Compound & Space group & Method & E_onset (direct absorption, α = 1/μm) [eV] & Calculated offset of the absorption onset above the band gap [eV] & E_onset (direct absorption, α = 10/μm) [eV] & Absorption coefficient at 589 nm from direct transitions [per μm] & Ideal solar conversion efficiency of a 0.5 micron thick PV cell without phonon-assisted absorption [%] \\
\hline
C6H16Ag2Br4N2 & P21/c & r²SCAN+rVV10 shifted to the HSE06 gap & 4.16 & 0.10 & 4.53 & 0.00 & 0.0 \\
HfSc₂MgS₆ & No. 146 & r²SCAN shifted to the HSE06 gap & 2.88 & 0.25 & 3.13 & 0.00 & 5.5 \\